{"formula": "the gas-phase dissociation InH2(SiMe3) → InH2 + SiMe3", "xc": "r²SCAN-D4//ωB97X-D3(BJ)", "remark": "not checked against measurements", "bond cleavage energy at 0 K [eV]": 2.45}
{"formula": "the gas-phase dissociation In(CF3)2 → In(CF3) + CF3", "xc": "r²SCAN-D4//ωB97X-D3(BJ)", "remark": "not checked against measurements", "bond cleavage energy at 0 K [eV]": 0.91}
{"formula": "gas-phase dissociation Ge(dmamp) → Ge + dmamp", "case": "dmamp: 1-dimethylamino-2-methyl-2-propoxo", "xc": "r²SCAN-D4//ωB97X-D3(BJ)", "remark": "not checked against measurements; an atom's spin-orbit lowering may be too small", "bond cleavage energy at 0 K [eV]": 4.07}
{"formula": "reaction SiOFBr(g) → SiOF(g) + Br(g)", "xc": "ωB97M-V//ωB97X-D3(BJ)", "remark": "not checked against measurements", "bond cleavage energy at 0 K [eV]": 3.62}
{"formula": "reaction GaH2F(g) → GaH2(g) + F(g)", "xc": "r²SCAN-D4//ωB97X-D3(BJ)", "remark": "not checked against measurements", "bond cleavage energy at 0 K [eV]": 5.62}
{"formula": "gas-phase dissociation TaCl(OMe) → Ta(OMe) + Cl", "xc": "B2GP-PLYP-D3(BJ)//ωB97X-D3(BJ)", "remark": "not checked against measurements; a ground state's spin is unsure; spin-contaminated", "bond cleavage energy at 0 K [eV]": 5.47}
{"formula": "gas-phase dissociation phenol → C6H5O (SMILES Oc1[c]cccc1) + H", "xc": "PBE0-D3(BJ)//ωB97X-D3(BJ)", "remark": "not checked against measurements", "bond cleavage energy at 0 K [eV]": 4.65}
{"formula": "the gas-phase dissociation InMe2(SMe) → InMe2 + SMe", "xc": "r²SCAN-D4//ωB97X-D3(BJ)", "remark": "not checked against measurements", "bond cleavage energy at 0 K [eV]": 3.00}
{"formula": "gas-phase dissociation Sn(NEtMe)4 → Sn(NEtMe)3 + NEtMe", "xc": "ωB97M-V//ωB97X-D3(BJ)", "remark": "not checked against measurements", "bond cleavage energy at 0 K [eV]": 2.49}
{"formula": "the gas-phase dissociation Rh(CO)(N2) → Rh(CO) + N2", "xc": "B2GP-PLYP-D3(BJ)//ωB97X-D3(BJ)", "remark": "not checked against measurements", "bond cleavage energy at 0 K [eV]": 0.91}
{"formula": "gas-phase dissociation RuCpMe(CO)2 → RuCpMe(CO) + CO", "xc": "ωB97M-V//ωB97X-D3(BJ)", "remark": "not checked against measurements; far from the other functionals", "bond cleavage energy at 0 K [eV]": 1.96}
{"formula": "reaction SiH3O(g) → SiH3(g) + O(g)", "case": "parent molecule: siloxy radical", "xc": "B2GP-PLYP-D3(BJ)//ωB97X-D3(BJ)", "remark": "not checked against measurements", "bond cleavage energy at 0 K [eV]": 4.49}
{"formula": "the gas-phase dissociation SnH3Cl → SnH2Cl + H", "xc": "B2GP-PLYP-D3(BJ)//ωB97X-D3(BJ)", "remark": "not checked against measurements", "bond cleavage energy at 0 K [eV]": 3.07}
{"formula": "reaction MnI2(g) → MnI(g) + I(g)", "xc": "CCSD(T)//ωB97X-D3(BJ)", "remark": "not checked against measurements", "bond cleavage energy at 0 K [eV]": 3.20}
{"formula": "gas-phase bond fission (COF)2 → 2 FCO", "case": "parent molecule: oxalyl fluoride", "xc": "r²SCAN-D4//ωB97X-D3(BJ)", "remark": "not checked against measurements", "bond cleavage energy at 0 K [eV]": 3.45}
{"formula": "gas-phase dissociation SnMe3(OSiH3) → SnMe2(OSiH3) + CH3", "xc": "PBE0-D3(BJ)//ωB97X-D3(BJ)", "remark": "not checked against measurements", "bond cleavage energy at 0 K [eV]": 2.86}
{"formula": "gas-phase dissociation AlHMeCl → AlMeCl + H", "xc": "PBE0-D3(BJ)//ωB97X-D3(BJ)", "remark": "not checked against measurements", "bond cleavage energy at 0 K [eV]": 3.36}
{"formula": "cleavage of the Co(CO)(NO)–H2O bond in gas-phase Co(CO)(NO)(OH2)", "xc": "PBE0-D3(BJ)//ωB97X-D3(BJ)", "remark": "not checked against measurements", "bond cleavage energy at 0 K [eV]": 0.73}
{"formula": "gas-phase dissociation PO(OMe) → PO + OCH3", "xc": "ωB97M-V//ωB97X-D3(BJ)", "remark": "not checked against measurements", "bond cleavage energy at 0 K [eV]": 4.32}
{"formula": "gas-phase dissociation CuCl(CNMe) → Cu(CNMe) + Cl", "case": "CNMe: methyl isocyanide", "xc": "PBE0-D3(BJ)//ωB97X-D3(BJ)", "remark": "not checked against measurements", "bond cleavage energy at 0 K [eV]": 5.19}
{"formula": "reaction PF2(g) → PF(g) + F(g)", "xc": "PBE0-D3(BJ)//ωB97X-D3(BJ)", "remark": "not checked against measurements", "bond cleavage energy at 0 K [eV]": 5.03}
{"formula": "the gas-phase dissociation HOCH2CH2OH → CH2CH2OH + OH", "case": "parent molecule: ethylene glycol", "xc": "r²SCAN-D4//ωB97X-D3(BJ)", "remark": "not checked against measurements", "bond cleavage energy at 0 K [eV]": 3.76}
{"formula": "the gas-phase dissociation ScCl2(OMe) → ScCl(OMe) + Cl", "xc": "B2GP-PLYP-D3(BJ)//ωB97X-D3(BJ)", "remark": "not checked against measurements", "bond cleavage energy at 0 K [eV]": 5.26}
{"formula": "gas-phase dissociation MoO(acac)2 → MoO(acac) + acac", "case": "acac: acetylacetonato", "xc": "PBE0-D3(BJ)//ωB97X-D3(BJ)", "remark": "not checked against measurements; a ground state's spin is unsure", "bond cleavage energy at 0 K [eV]": 4.14}
{"formula": "gas-phase dissociation WO2Me2 → WO2Me + CH3", "xc": "CCSD(T)//ωB97X-D3(BJ)", "remark": "not checked against measurements; some of this molecule's thresholds have a large triples correction", "bond cleavage energy at 0 K [eV]": 3.51}
{"formula": "gas-phase dissociation HfEtCl → HfCl + C2H5", "xc": "B2GP-PLYP-D3(BJ)//ωB97X-D3(BJ)", "remark": "not checked against measurements; the spin-orbit correction may lower a closed shell slightly too much; spin-contaminated", "bond cleavage energy at 0 K [eV]": 2.95}
{"formula": "the gas-phase dissociation Te2 → Te + Te", "case": "parent molecule: ditellurium", "xc": "ωB97M-V//ωB97X-D3(BJ)", "remark": "not checked against measurements", "bond cleavage energy at 0 K [eV]": 2.15}
{"formula": "gas-phase dissociation SiF2(OiPr) → SiF(OiPr) + F", "xc": "ωB97M-V//ωB97X-D3(BJ)", "remark": "not checked against measurements", "bond cleavage energy at 0 K [eV]": 4.30}
{"formula": "cleavage of the CF3–NF2 bond in gas-phase CF3NF2", "case": "parent molecule: pentafluoromethylamine", "xc": "ωB97M-V//ωB97X-D3(BJ)", "remark": "not checked against measurements", "bond cleavage energy at 0 K [eV]": 2.74}
{"formula": "reaction SeOCl2(g) → SeCl2(g) + O(g)", "xc": "r²SCAN-D4//ωB97X-D3(BJ)", "remark": "not checked against measurements", "bond cleavage energy at 0 K [eV]": 3.97}
{"formula": "reaction PtCl3(g) → PtCl2(g) + Cl(g)", "xc": "ωB97M-V//ωB97X-D3(BJ)", "remark": "not checked against measurements", "bond cleavage energy at 0 K [eV]": 1.83}
{"formula": "gas-phase dissociation GaMe2(CF3) → GaMe(CF3) + CH3", "xc": "PBE0-D3(BJ)//ωB97X-D3(BJ)", "remark": "not checked against measurements", "bond cleavage energy at 0 K [eV]": 3.17}